Relaxed structures from a DFT study of these cases:
- an N dangling bond (backed by two Si) with added H near the interface of Si3N4 on the polar faces of Al0.25Ga0.75N
- an N dangling bond (backed by two Si) near the interface of Si3N4 on the polar faces of Al0.25Ga0.75N

They can include metastable forms and reference structures, such as a clean host or a free molecule. Learned potentials proposed many of the starting structures, and made any amorphous part.

A periodic cell (Al20Ga55H21N146Si50, charge +3, net moment 1 μB), relaxed in r2SCAN:
292
Lattice="11.4786 0 0 -0.4415 11.4701 0 -0.3003 -0.2072 23.7841" pbc="T T T"
H 7.252 10.316 0.016
N 10.193 1.203 0.467
N 0.033 6.635 0.538
N 9.171 4.405 0.681
N 6.984 1.981 0.761
N 3.831 2.718 0.825
N 0.745 3.521 0.837
N 6.086 5.026 0.759
N 2.124 8.904 0.829
N 10.557 9.682 0.815
N 4.299 11.083 0.77
N 1.633 0.421 0.922
N 8.29 7.369 0.921
N 5.237 8.047 0.891
N 7.46 10.425 0.997
N 3.075 5.799 1.05
Ga 8.731 2.49 1.253
Ga 10.116 7.872 1.344
Al 9.241 10.968 1.313
Ga 6.535 0.283 1.429
Ga 3.354 0.884 1.439
Al 0.392 1.666 1.357
Ga 5.693 3.181 1.406
Ga 10.936 4.862 1.414
Ga 1.716 7.11 1.409
Al 0.829 10.2 1.411
Ga 2.544 4.002 1.487
Ga 7.84 5.569 1.456
Al 4.838 6.29 1.463
Ga 3.903 9.342 1.499
Ga 6.986 8.643 1.55
N 8.785 2.513 3.248
N 9.222 10.936 3.225
N 0.357 1.754 3.265
N 10.959 4.843 3.314
N 10.099 7.84 3.291
N 0.858 10.074 3.314
N 6.522 0.207 3.367
N 3.484 0.957 3.377
N 5.657 3.318 3.352
N 2.575 4.07 3.401
N 7.814 5.545 3.368
N 4.798 6.321 3.354
N 1.741 7.101 3.361
N 6.938 8.609 3.449
N 3.891 9.321 3.414
Ga 1.68 0.443 3.931
Ga 10.092 1.238 3.945
Ga 6.996 2.008 3.943
Ga 10.542 9.652 3.935
Ga 3.909 2.744 3.999
Ga 0.788 3.511 3.98
Ga 9.191 4.28 3.961
Al 6.084 5.046 3.981
Al 3.035 5.826 3.975
Ga -0.05 6.604 4.003
Ga 8.325 7.342 3.986
Al 5.209 8.087 4.02
Al 2.136 8.867 4.003
Ga 7.451 10.435 3.974
Ga 4.341 11.148 4.039
N 1.69 0.456 5.893
N 10.094 1.226 5.891
N 6.982 1.957 5.904
N 3.889 2.75 5.931
N 0.774 3.542 5.922
N 9.248 4.298 5.902
N 6.097 5.043 5.858
N 2.993 5.841 5.867
N -0.031 6.557 5.941
N 8.332 7.357 5.913
N 5.185 8.122 5.891
N 2.159 8.845 5.895
N 10.533 9.649 5.879
N 7.417 10.452 5.919
N 4.364 11.126 5.983
Al 6.543 0.209 6.535
Ga 8.759 2.495 6.518
Ga 5.666 3.257 6.541
Ga 2.564 4.043 6.54
Al 10.977 4.799 6.527
Ga 7.869 5.555 6.502
Ga 4.774 6.319 6.535
Al 1.715 7.095 6.509
Ga 10.108 7.874 6.535
Ga 6.973 8.641 6.508
Al 3.889 9.362 6.529
Ga 9.207 10.914 6.543
Ga 3.448 0.958 6.569
Ga 0.38 1.731 6.563
Ga 0.826 10.142 6.555
N 6.533 0.21 8.436
N 10.989 4.787 8.421
N 7.822 5.549 8.435
N 1.724 7.09 8.394
N 6.941 8.62 8.449
N 3.919 9.323 8.416
N 3.42 0.996 8.529
N 0.415 1.696 8.531
N 8.756 2.497 8.457
N 5.628 3.28 8.498
N 2.608 4 8.497
N 4.823 6.311 8.489
N 10.104 7.905 8.474
N 0.845 10.187 8.525
N 9.211 10.911 8.492
Ga 9.195 4.306 9.028
Ga -0.045 6.599 9.031
Ga 8.312 7.356 9.014
Al 5.22 8.088 9.033
Ga 10.085 1.23 9.111
Ga 6.982 1.99 9.088
Al 3.898 2.747 9.1
Ga 0.832 3.51 9.129
Al 6.106 5.028 9.053
Ga 3.018 5.809 9.093
Ga 2.151 8.855 9.114
Ga 7.428 10.403 9.079
Ga 4.308 11.129 9.063
Al 1.715 0.449 9.172
Ga 10.556 9.688 9.184
N 8.34 7.378 10.926
N 5.209 8.08 10.924
N 3.906 2.753 11.011
N 9.191 4.308 10.954
N 6.127 4.999 10.953
N -0.02 6.639 10.955
N 7.433 10.405 11.042
N 4.262 11.042 11.007
N 1.687 0.451 11.105
N 10.07 1.293 11.058
N 7.039 1.974 11.065
N 0.817 3.493 11.139
N 2.967 5.828 11.059
N 2.178 8.796 11.085
N 10.557 9.749 11.205
Ga 10.959 4.865 11.52
Ga 4.789 6.271 11.55
Ga 6.468 0.157 11.577
Al 8.786 2.573 11.577
Ga 5.679 3.224 11.61
Ga 7.864 5.618 11.576
Ga 10.094 7.9 11.595
Ga 6.984 8.596 11.558
Al 3.925 9.263 11.602
Ga 3.478 0.949 11.711
Al 0.348 1.703 11.66
Ga 2.607 4.035 11.725
Al 1.665 7.066 11.672
Ga 9.133 11.02 11.742
Ga 0.935 10.109 11.851
H 0.229 1.55 13.246
H 3.749 1.132 13.292
N 6.105 -0.007 13.413
N 8.93 2.945 13.389
N 10.774 5.202 13.451
N 8.054 5.771 13.503
N 4.986 6.113 13.467
N 9.988 7.817 13.495
N 6.974 8.285 13.455
N 1.407 7.113 13.561
N 4.052 8.69 13.563
N 5.593 3.14 13.746
N 2.999 4.254 13.696
N 9.032 -0.005 13.799
N 1.558 9.806 13.812
H 6.58 3.37 13.925
H -0.038 4.533 13.86
Si 9.13 4.565 13.932
H 4.252 9.629 13.947
Si 8.391 7.414 14.003
Si 5.484 7.636 14.047
Si -0.224 6.836 14.107
Si 4.644 4.654 14.248
H 0.445 2.68 14.291
Si 2.382 8.335 14.317
H 9.332 10.968 14.343
Si 5.632 1.33 14.424
Si 6.971 11.171 14.471
Si 8.842 1.713 14.558
N 0.54 3.414 15.012
N 7.266 1.373 15.143
Si 0.891 10.603 15.094
Si 2.133 3.945 15.174
N 1.528 0.811 15.354
N 10.668 10.659 15.53
N 9.185 4.331 15.608
N 3.336 2.792 15.706
N 8.465 7.854 15.72
N 4.658 0.499 15.752
N 10.093 1.848 15.773
N 5.69 7.655 15.762
N 6.588 10.181 15.786
N -0.385 6.799 15.868
Si 10.594 3.472 16.033
N 4.747 4.849 15.969
N 2.808 8.049 16.015
Si -0.101 0.82 16.122
Si 3.026 1.186 16.104
H 9.023 5.139 16.193
N 1.962 5.29 16.258
Si 7.038 8.596 16.29
Si 9.81 7.596 16.744
Si 4.376 7.949 16.749
N 1.284 10.038 16.742
Si 5.272 10.884 16.761
H 6.432 2.075 16.921
Si 4.564 3.366 16.852
Si 0.492 5.768 16.995
Si 3.463 5.42 17.062
Si -0.362 10.215 17.143
Si 2.514 9.187 17.434
N 4.246 9.599 17.376
N 11.074 4.228 17.471
N 5.703 2.372 17.578
H 6.818 6.068 17.716
N 2.598 1.379 17.758
N 10.308 8.927 17.797
N -0.133 0.329 17.862
N 6.852 0.137 18.023
N 3.496 4.016 18.046
N 9.419 6.468 17.975
N 4.064 6.722 17.964
N 7.098 8.784 18.006
H 1.967 0.669 18.108
N 0.617 6.751 18.434
H 8.777 2.146 18.457
Si 7.949 5.993 18.651
Si 7.373 10.385 18.725
Si 2.673 2.739 18.786
Si 10.079 3.887 18.916
Si 5.915 1.281 19.009
N 9.648 2.216 18.98
N 8.374 4.441 19.211
Si 10.606 6.491 19.233
N 2.112 8.864 19.178
Si 10.373 0.703 19.277
N 8.982 10.69 19.354
Si 10.111 9.343 19.468
Si 6.521 8.167 19.561
Si 4.301 6.294 19.68
Si 1.627 7.28 19.749
N 4.981 -0.062 19.808
N 1.309 3.037 19.825
N 3.827 2.31 19.959
N 5.449 4.922 20.015
N 10.951 4.975 19.953
N 2.579 5.887 20.149
N 7.572 6.929 20.099
N 4.928 7.927 20.133
N 6.403 2.479 20.23
N 9.897 7.779 20.184
N 6.655 9.782 20.174
N 2.142 0.325 20.346
Si 7.13 4.028 20.297
Si 1.731 10.074 20.425
Si 1.152 4.658 20.485
N -0.034 9.877 20.462
Si 3.777 0.752 20.638
Si 4.901 3.385 20.604
Si 4.791 9.753 20.658
Si 1.128 1.598 20.908
N 10.991 0.936 20.997
H -0.402 10.677 21.001
N 0.601 7.358 21.343
Si 8.689 7.384 21.397
H 0.176 8.286 21.383
N 3.135 9.87 21.528
Si 7.262 10.124 21.779
N 8.365 0.304 22.01
N 7.352 4.325 22.031
N 0.798 4.851 22.207
N 9.537 6.031 22.229
N 8.219 8.776 22.195
N 4.071 0.946 22.317
N 4.495 3.665 22.259
N 5.531 10.155 22.26
H 7.565 0.847 22.36
Si 9.809 1.26 22.383
N 1.67 2.307 22.389
N 10.119 3.047 22.373
H 5.476 6.143 22.392
Si -0.189 6.234 22.518
Si 8.954 4.394 22.701
Si 5.771 4.75 22.791
Si 4.048 10.834 22.811
Si 3.423 2.412 22.889
Si 0.37 3.352 22.898
H 1.903 8.692 23.592
H 10.199 9.454 23.575
H 7.922 7.316 23.698
H 4.983 7.916 23.656

A periodic cell (Al20Ga55H21N146Si50, charge +4), relaxed in r2SCAN:
292
Lattice="11.4786 0 0 -0.4415 11.4701 0 -0.3003 -0.2072 23.7841" pbc="T T T"
H 7.261 10.311 0.018
N 10.197 1.203 0.467
N 0.04 6.636 0.538
N 9.173 4.409 0.678
N 6.987 1.985 0.814
N 3.831 2.719 0.834
N 0.744 3.526 0.839
N 6.084 5.03 0.761
N 2.126 8.905 0.83
N 10.562 9.686 0.809
N 4.298 11.087 0.778
N 8.299 7.371 0.916
N 5.24 8.048 0.899
N 1.638 0.434 0.983
N 3.087 5.805 0.986
N 7.463 10.424 1
Ga 8.752 2.506 1.254
Ga 10.129 7.867 1.338
Al 9.244 10.966 1.315
Ga 6.536 0.265 1.438
Al 0.378 1.7 1.368
Ga 5.68 3.205 1.413
Ga 10.944 4.88 1.41
Ga 1.766 7.073 1.391
Al 0.83 10.172 1.416
Ga 3.384 0.903 1.46
Ga 2.562 4.072 1.471
Ga 7.836 5.576 1.452
Al 4.785 6.284 1.454
Ga 6.986 8.633 1.548
Ga 3.902 9.332 1.502
N 8.791 2.516 3.247
N 9.228 10.94 3.227
N 0.361 1.755 3.271
N 10.966 4.848 3.313
N 10.105 7.846 3.288
N 0.864 10.088 3.316
N 6.528 0.212 3.374
N 3.486 0.959 3.391
N 5.663 3.322 3.359
N 2.577 4.066 3.405
N 7.824 5.549 3.366
N 4.816 6.33 3.364
N 1.739 7.115 3.368
N 6.947 8.615 3.45
N 3.898 9.327 3.419
Ga 1.683 0.448 3.946
Ga 10.095 1.237 3.947
Ga 7.001 2.015 3.945
Al 3.043 5.836 3.947
Ga 10.544 9.653 3.933
Ga 3.906 2.759 3.999
Ga 0.8 3.522 3.976
Ga 9.2 4.291 3.957
Al 6.09 5.062 3.979
Ga -0.037 6.612 3.997
Ga 8.333 7.346 3.98
Al 5.217 8.086 4.018
Al 2.141 8.866 4.002
Ga 7.459 10.433 3.974
Ga 4.347 11.145 4.043
N 1.698 0.464 5.904
N 10.103 1.232 5.893
N 6.992 1.962 5.907
N 3.896 2.755 5.936
N 0.781 3.545 5.924
N 9.256 4.302 5.901
N 6.107 5.047 5.861
N 3 5.847 5.859
N -0.025 6.562 5.942
N 8.34 7.362 5.912
N 5.192 8.131 5.894
N 2.166 8.856 5.9
N 10.543 9.655 5.88
N 7.427 10.459 5.921
N 4.371 11.134 5.99
Al 6.553 0.215 6.533
Ga 8.768 2.503 6.515
Ga 5.675 3.265 6.537
Ga 2.571 4.056 6.533
Al 10.985 4.806 6.523
Ga 7.879 5.562 6.496
Ga 4.778 6.325 6.523
Al 1.723 7.1 6.499
Ga 10.116 7.877 6.53
Ga 6.981 8.644 6.501
Al 3.896 9.367 6.527
Ga 9.217 10.919 6.539
Ga 3.458 0.966 6.571
Ga 0.388 1.74 6.566
Ga 0.835 10.147 6.557
N 6.543 0.216 8.44
N 10.999 4.793 8.422
N 7.834 5.556 8.434
N 1.732 7.098 8.39
N 6.951 8.626 8.446
N 3.927 9.333 8.421
N 3.431 1.006 8.542
N 0.426 1.703 8.54
N 8.767 2.504 8.458
N 5.636 3.287 8.498
N 2.617 4.009 8.497
N 4.831 6.318 8.484
N 10.113 7.913 8.474
N 0.855 10.198 8.534
N 9.223 10.919 8.492
Ga 9.205 4.314 9.021
Al 6.115 5.037 9.041
Ga -0.035 6.606 9.022
Ga 8.321 7.364 9.005
Al 5.23 8.094 9.025
Ga 10.096 1.238 9.108
Ga 6.99 2.001 9.08
Al 3.907 2.762 9.101
Ga 0.845 3.52 9.13
Ga 3.027 5.819 9.086
Ga 2.159 8.86 9.109
Ga 7.441 10.405 9.066
Ga 4.319 11.135 9.054
Al 1.725 0.459 9.174
Ga 10.565 9.694 9.177
N 6.139 5.008 10.944
N 8.35 7.387 10.922
N 5.219 8.089 10.921
N 3.914 2.77 11.025
N 9.2 4.316 10.952
N -0.012 6.645 10.953
N 7.449 10.407 11.032
N 4.274 11.05 11.017
N 1.712 0.466 11.13
N 10.083 1.299 11.061
N 7.047 1.981 11.062
N 0.827 3.502 11.146
N 2.978 5.842 11.052
N 2.185 8.806 11.086
N 10.568 9.757 11.211
Ga 6.495 0.163 11.546
Ga 10.969 4.871 11.514
Ga 4.799 6.277 11.537
Al 8.795 2.581 11.569
Ga 5.695 3.241 11.615
Ga 7.873 5.626 11.555
Ga 10.104 7.904 11.583
Ga 6.992 8.602 11.55
Al 3.932 9.263 11.596
Ga 3.51 0.973 11.675
Al 0.358 1.718 11.665
Al 1.673 7.072 11.663
Ga 9.144 11.026 11.735
Ga 2.608 4.061 11.757
Ga 0.945 10.116 11.848
H 3.959 1.196 13.332
H 0.231 1.537 13.253
N 6.126 -0.014 13.387
N 8.925 2.952 13.383
N 10.779 5.203 13.451
N 8.069 5.79 13.491
N 5.021 6.108 13.457
N 9.986 7.802 13.489
N 6.973 8.301 13.454
N 1.401 7.129 13.557
N 4.052 8.686 13.563
N 5.586 3.154 13.734
N 2.978 4.288 13.692
N 9.022 -0.007 13.802
N 1.559 9.809 13.82
H -0.037 4.527 13.859
Si 9.137 4.566 13.931
H 6.565 3.37 13.956
Si 8.383 7.435 14.01
Si 5.488 7.637 14.045
H 4.248 9.62 13.962
Si -0.22 6.827 14.12
Si 4.611 4.649 14.229
Si 5.514 1.314 14.349
H 0.437 2.668 14.295
Si 2.383 8.337 14.312
H 9.327 10.97 14.342
Si 8.827 1.713 14.541
Si 6.963 11.162 14.475
N 0.534 3.402 15.015
N 7.219 1.365 15.087
Si 0.874 10.589 15.107
Si 2.135 3.94 15.152
N 1.512 0.798 15.366
N 10.653 10.646 15.534
N 9.18 4.335 15.605
N 4.634 0.469 15.744
N 3.321 2.772 15.724
N 8.463 7.867 15.718
N 10.067 1.842 15.766
N 5.686 7.65 15.76
N 6.566 10.172 15.783
N -0.386 6.798 15.875
Si 10.586 3.464 16.034
N 4.726 4.837 15.958
N 2.808 8.04 16.014
Si -0.13 0.809 16.125
Si 3.01 1.169 16.116
H 9.015 5.134 16.202
N 1.951 5.279 16.271
Si 7.03 8.588 16.3
N 1.271 10.021 16.748
Si 4.55 3.353 16.841
Si 9.802 7.591 16.754
Si 4.374 7.928 16.758
Si 5.262 10.881 16.763
H 6.411 2.05 16.916
Si 0.479 5.76 17.016
Si 3.454 5.408 17.068
Si -0.379 10.206 17.154
N 4.221 9.59 17.362
N 11.062 4.215 17.474
Si 2.491 9.169 17.46
N 5.672 2.332 17.566
H 6.81 6.048 17.698
N 2.574 1.356 17.77
N 10.295 8.92 17.802
N -0.143 0.327 17.86
N 6.836 0.122 18.024
N 3.496 4.002 18.05
N 9.402 6.448 17.96
N 4.061 6.71 17.965
N 7.071 8.772 18.011
H 1.872 0.693 18.084
H 8.735 2.145 18.52
N 0.602 6.749 18.454
Si 7.929 5.991 18.651
Si 7.363 10.367 18.737
Si 2.672 2.725 18.796
Si 10.057 3.885 18.914
Si 5.895 1.269 19.016
N 9.639 2.21 18.982
N 8.362 4.435 19.206
Si 10.57 6.516 19.243
N 2.107 8.848 19.189
Si 10.356 0.693 19.28
N 8.971 10.681 19.353
Si 10.098 9.313 19.493
Si 6.504 8.138 19.577
Si 4.283 6.285 19.689
N 4.978 -0.083 19.811
N 1.32 3.028 19.84
Si 1.609 7.268 19.796
N 3.848 2.28 19.937
N 10.948 4.977 19.936
N 5.431 4.904 20.006
N 2.571 5.862 20.133
N 7.514 6.879 20.107
N 4.898 7.926 20.134
N 6.405 2.479 20.215
N 9.888 7.782 20.185
N 6.641 9.762 20.179
N 2.138 0.321 20.348
Si 7.122 4.042 20.3
Si 1.713 10.066 20.433
Si 1.147 4.655 20.484
N -0.036 9.886 20.455
Si 3.771 0.73 20.646
Si 4.896 3.371 20.606
Si 4.782 9.732 20.67
Si 1.119 1.587 20.913
N 10.982 0.932 20.997
H -0.402 10.689 20.988
N 0.676 7.362 21.394
Si 8.688 7.376 21.355
H 0.166 8.245 21.38
N 3.127 9.88 21.532
Si 7.256 10.107 21.781
N 8.357 0.296 22.006
N 7.343 4.32 22.034
N 0.783 4.829 22.192
N 9.548 6.024 22.212
N 8.203 8.757 22.186
H 7.548 0.849 22.312
N 4.07 0.944 22.322
N 4.496 3.647 22.256
N 5.524 10.15 22.264
Si 9.799 1.26 22.381
N 1.658 2.279 22.406
N 10.107 3.039 22.369
H 5.458 6.139 22.38
Si -0.167 6.238 22.517
Si 8.952 4.401 22.696
Si 5.759 4.754 22.797
Si 4.046 10.83 22.819
Si 3.422 2.411 22.902
Si 0.36 3.347 22.903
H 1.905 8.673 23.593
H 10.205 9.451 23.57
H 7.933 7.322 23.691
H 4.974 7.905 23.663
